First-principles data

compound; space group; system; expt.; functional; remark; result
W2MoO9 (tungsten molybdenum oxide); Cmmm; -; -; PET-OMAD-S (machine-learned potential); -; cell volume per atom 13.7 A^3/atom
intermetallic Hf2IrAgSn2; R3m; Hf-site vanadium (4-fold site), 1 in 8; -; r2SCAN; doubtful; "total magnetic moment per cell 1 μ_B; maximum local spin moment 1.877 μ_B"
ferroelectric lithium niobate; -; neutral Li vacancy (VLi), 40-atom cell; undoped LiNbO3 (R3c): optical gap 3.78 eV (single crystal, indirect, non-reduced crystal, optical absorption); PBEsol; -; "calculated largest gap near EF 3.245 eV; calculated HOMO-LUMO gap 0.000 eV"
α-platinum dioxide; P-3m1; free-standing 2D crystal, 2 layers; -; rev-vdW-DF2; -; energy of cleavage 0.39 J m-2
ordered Ba0.5Sr0.5LaCuBO5; P4; -; -; PBE; -; near-Fermi-level density of states (DOS, window half-width ≈ 0.4 eV) 0.102 states/eV per atom
Te8S; C2; (100) surface, 14.7 Å film; -; HSE06@PBE; -; ionization energy 4.89 eV
MgHg2S3 (magnesium mercury sulfide); P3m1; (11-20) facet, 4.1 Å film; -; r2SCAN; -; surface energy σ 0.30 J m-2
B20 nickel monosilicide(0 0 1) surface; P213; 13.4 Å film; NiSi (Pnma): work function 4.82 eV; PBEsol; -; WF 4.75 eV
La2YAlO6 (lanthanum yttrium aluminum oxide); R-3; -; -; MACE-MPA-0 (machine-learned potential); -; "elastic constant C44 40.04 GPa; Hill-averaged Poisson ratio 0.343"
CsMnSb (cesium manganese antimonide); P4/nmm; -; -; PBEsol+U; -; "calculated largest gap near EF 0.871 eV; calculated HOMO-LUMO gap 0.871 eV"
PbSn2SSe2; P3m1; Pb-site Sb (SbPb), 1 in 4; -; PET-OMat-S (machine-learned potential); -; substitutional energy 1.00 eV
Nb3MoN4 (niobium molybdenum nitride); Pmm2; -; -; MACE-MPA-0 (machine-learned potential); -; B0 401 GPa
ordered In0.75Ga0.25Se; P3m1; neutral Cu in an interstitial position (Cu_i), 32-atom cell; -; PBE+D3(BJ); -; greatest distance moved by any host atom 0.333 Å
LiB4Ge; Pmmm; Li-site Pb (PbLi), 1 in 4; -; MS2; doubtful: it includes the strain energy of another functional's geometry; substitutional energy 2.13 eV
HfMoC (hafnium molybdenum carbide); P3m1; -; -; PBE; -; "unit-cell edge length a 3.134 Å; c-axis lattice parameter 5.004 Å"
rhombohedral graphite (C); R-3m; sheet, 3 layers; -; rev-vdW-DF2; -; energy of cleavage 0.43 J m-2
ordered Sn0.5Ge0.25Si0.25O2; C2; neutral Li in an interstitial position (Li_i), 24-atom cell, from the pure elements; -; SevenNet-l3i5 (machine-learned potential); -; defect formation energy -2.57 eV
rock-salt TiN; Fm-3m; neutral Ti vacancy, 32-atom cell, N-rich; -; PBE; -; defect formation energy -0.07 eV
Na4CaCS; P-6m2; -; -; PBEsol; -; "unit-cell edge length a 4.492 Å; c-axis lattice parameter 8.615 Å"
W3S4Se2; P3m1; neutral Se self-interstitial (Se_i), 36-atom cell; -; GFN1-xTB (tight binding); -; "calculated largest gap near EF 1.044 eV; calculated HOMO-LUMO gap 1.044 eV"
ordered CdS0.25Se0.25Te0.5; Pmm2; -; -; PBEsol; -; hole eff. mass (directional harmonic avg.) 0.136 m₀
Mo4W2C3Si3; P321; -; -; PBEsol; -; "near-Fermi-level density of states (DOS, window half-width ≈ 0.4 eV) 0.450 states/eV per atom; energy of mixing ΔE_mix (reference states: Mo2CSi and W2CSi, both in space group P-6m2) -3.365 meV/atom"
ordered In0.25Ga0.75Te0.25Se0.75; P3m1; -; -; PBE+D3(BJ); -; enthalpy of formation -0.44 eV/atom
ordered Hg0.5Zn0.5S0.5Se0.5(11-20) surface; P3m1; 8.0 Å film; -; HSE06; -; calculated energy gap 2.20 eV
ScInO3 (scandium indium oxide); R-3; Sc-site Ti (TiSc), 25% Ti; -; PBE; doubtful: the moment doesn't fit the electron count, so bands are partly filled on this k-mesh; "total magnetic moment per cell 0.756 μ_B; maximum local spin moment 0.393 μ_B"
Rb2CaSnCl6 (rubidium calcium tin chloride); R3; Rb-site Tl (TlRb) (site 1 of 2), 1 in 6; -; HSE06@PBE; -; "calculated largest gap near EF 4.368 eV; calculated HOMO-LUMO gap 4.368 eV"
HfSnS4; Imma; (110) surface, 10.4 Å film; -; PBE; -; surface energy σ 0.32 J m-2
Al3PAs2; I-4m2; (100) surface, 5.9 Å film; -; RPBE; -; electron affinity χ 4.89 eV
3R-NbS2; R3m; sheet, 2 layers; -; r2SCAN+rVV10; -; near-Fermi-level density of states (DOS, window half-width ≈ 0.2 eV) 0.909 states/eV per atom
intermetallic CuAl3; Pm-3m; -; -; PBEsol; -; near-Fermi-level density of states (DOS, window half-width ≈ 0.4 eV) 0.349 states/eV per atom
silver; -; neutral vacancy (VAg), 27-atom cell, from the pure elements; Ag (fcc, Fm-3m): vacancy formation energy 1.1 eV; SCC-DFTB (tight binding); -; defect formation energy 1.18 eV
ordered NiGe0.25Si0.75; R3; Ni-site Fe (FeNi) (next to 1 Ge, 6 Ni and 6 Si), 6.25% Fe; -; MS2; -; near-Fermi-level density of states (DOS, window half-width ≈ 0.4 eV) 0.365 states/eV per atom